DFT results

[DFT-r2SCAN] CsRbK2ZnAs2 (R3m): cell volume per atom = 40.3 Å³/atom
[DFT-r2SCAN] CuAu-I-type PtMn, ε_[001] = -1.6%, uniaxial: magnetization M = 0.00 μB per atom
[DFT-PBEsol] Sc3AlN4 (Pm-3m, #221), biaxial ε∥ = +1.5%, (001) plane: cell volume per atom = 10.8 Å³/atom
[DFT-PBEsol] YAlF6 (Fm-3m): lowest optical phonon frequency at Γ (imaginary shown as negative) = 21.46 1/cm, relative permittivity εr (electronic contribution, averaged over directions) = 1.969, direction-averaged n(0) = 1.403, optical birefringence (extraordinary minus ordinary) = 0.000
[DFT-PBEsol] YInSe3 (P21/m, #11): hole effective mass (harmonic mean over directions) = 0.400 mₑ, Voigt–Reuss–Hill shear modulus = 9.70 GPa, isotropic Young's modulus in the Voigt–Reuss–Hill (VRH) scheme = 25.78 GPa, polycrystalline Poisson's ratio ν (Hill average) = 0.329, isotropic aggregate VP = 2.766 km/s
[DFT-r2SCAN] Hg2SiSe4 (I-4, #82): ρ = 6.650 g/cm^3, average nearest-neighbor distance = 2.407 Å, unit cell dimension a = 5.717 Å, unit-cell parameter c = 11.38 Å, avg. NN distance (Se) = 2.292 Å
[DFT-HSE06] Cd4SbAsBr2 (I-4), on the lattice of Cd4SbAsI2: average nearest-neighbor distance = 2.746 Å, average distance from the Br site to its 4 nearest neighbors = 3.089 Å
[DFT-r2SCAN] Hf4N2AsTe (P-6m2, #187), lattice parameters set to Hf4C2AsTe values: phonon-limited basal-plane resistivity at room temperature = 62.71 μΩ-cm, phonon-limited electrical resistivity ρc at room temperature = 47.69 μΩ-cm, electron-phonon interaction constant lambda = 0.730, average distance an electron travels between collisions at room temperature = 3.328 nm